First-principles data

With PBEsol, we obtain for Ru replacing W at the (211) twin in C11b-structured WSi2 (one solute atom per 0.85 nm²) (remark: not checked against measurements) a segregation energy at the most stable site, relative to a substitutional site in bulk WSi2 (negative = favorable segregation) of -0.72 eV.